Simulation summary

a-SiBCN containing 8 at.% H (Si28B24N54C8H10 cell), reaction Si-N + H2O → Si-OH + H-N of one molecule with one Si-N bond, one typical scissile bond (1.72 Å), attack at Si bearing 3 N and 1 C, leaving-group N attached to 1 B and 2 Si at 108° and 117° to the scissile bond by rev-vdW-DF2 on r²SCAN+rVV10 geometries (remark: barely checked against measurements; the glass is a bond-switching model; other bonds change too; this glass's gap and easiest reactions may be those of defects; probably about 0.2 eV too low, to judge by coupled cluster on molecules; includes the molecule's move from another atom, where it may react more easily; the attacked bond doesn't fully break) => activation energy Ea from the lowest-energy pre-reaction state at the bond 1.22 eV